Calculated properties

r2SCAN+rVV10 run on Ca3Ti2O7(100) [Cmc2_1] deposited on AlGaAs2(001) [P-4m2] [zincblende (100)] finished: ideal work of separation (W_sep) = 1.56 J/m2, interface dipole Δ = -2.94 eV
r2SCAN + spin-orbit coupling run on PdFeV2 [P4/mmm] finished: magnetocrystalline anisotropy K = -0.014 MJ/m³, magnetic anisotropy energy (MAE) = -0.0044 meV per magnetic atom
r²SCAN run on Sr5Ba [C2/m] finished: cohesive energy = 1.86 eV/atom, density of states at the Fermi level = 0.32 per eV per atom, γ_bare = 4.44 mJ/(mol K²), crystallographic density Dx = 2.74 g/cm^3
vdW-DF2 run on K [Im-3m] finished: compression modulus = 4 GPa; vs observed: bulk modulus = 3.18 GPa (bcc)
r2SCAN+U shifted to the HSE06 gap run on CoP2O7 [P2_1] finished: refractive index in the long-wavelength limit = 2.17, electronic dielectric constant = 4.72, birefringence Δn at long wavelengths = 0.214, birefringence at 589 nm = 0.360, E_onset (direct absorption, α = 1/μm) = 2.46 eV
r²SCAN run on BiTeO4 [C2] finished: h⁺ polaron eff. mass = 4.0 mₑ
LAK run on rock-salt lithium chloride [Fm-3m] finished: elastic stiffness constant C33 = 57.8 GPa, elastic stiffness constant C44 = 27.8 GPa, elastic stiffness constant C66 = 27.8 GPa; vs observed: C44 = 24.6 GPa (single crystal, 300 K)
r²SCAN run on InAu2Ba2 [P4/mbm], 197Au Mössbauer spectroscopy finished: Au quadrupole splitting = 2.87 mm/s, electric field gradient Vzz at Au = 26.4 ×10²¹ V/m², EFG asymmetry parameter η at the Au site = 0.39
HSE06 + spin-orbit coupling run on TiFeCoGa [F-43m], holes finished: Seebeck coefficient (1e+18 cm⁻³ doping, 900 K) = 484 μV K⁻¹, Seebeck coefficient (1e+19 cm⁻³ doping, 900 K) = 445 μV K⁻¹, Seebeck coefficient (1e+20 cm⁻³ doping, 900 K) = 256 μV K⁻¹, Seebeck coefficient (1e+21 cm⁻³ doping, 900 K) = 100 μV K⁻¹
HSE06 + spin-orbit coupling run on RuSbAs [Pmn2_1] finished: relaxation-time-normalized electrical conductivity of the undoped crystal parallel to the c axis at 300 K = 1.2e-06 ×10¹⁸ per Ω m s, relaxation-time-normalized electrical conductivity of the undoped crystal parallel to the c axis at 600 K = 0.0057 ×10¹⁸ per Ω m s, relaxation-time-normalized electrical conductivity of the undoped crystal parallel to the c axis at 900 K = 0.13 ×10¹⁸ per Ω m s
r²SCAN run on Au2NiAl [P4/mmm], 197Au Mössbauer spectrum finished: Au quadrupole splitting = -1.46 mm/s, electric field gradient Vzz at Au = -13.7 ×10²¹ V/m², EFG asymmetry parameter η at the Au site = 0.20
r2SCAN + spin-orbit coupling run on W2Bi2O9 [Pbcn], CB electrons finished: Seebeck coefficient (1e+18 cm⁻³ doping, 300 K) = -576 μV K⁻¹, Seebeck coefficient (1e+19 cm⁻³ doping, 300 K) = -378 μV K⁻¹, Seebeck coefficient (1e+20 cm⁻³ doping, 300 K) = -180 μV K⁻¹, Seebeck coefficient (1e+21 cm⁻³ doping, 300 K) = -45 μV K⁻¹
r2SCAN shifted to the HSE06 gap run on Np2UO6 [Immm] finished: coefficient of direct absorption for 589 nm light = 40 per μm
r2SCAN+rVV10 with HSE06 band edges run on P21/m HfSe3(001) on Fm-3m PbSe(110) (remark: this method missed its lab check) finished: conduction band offset (HfSe3 relative to PbSe) = -0.37 eV
r²SCAN run on Ga4IrNi2Sr [R-3m] finished: frequency of the uppermost Ir NQR line = 36.6 MHz
r2SCAN + spin-orbit coupling run on TiCrAgS4 [Cm] finished: orbital magnetic moment of chromium with spins along the b axis = -0.017 Bohr magnetons, mL(Cr) with the spin axis along [1 0 0.09] = -0.019 Bohr magnetons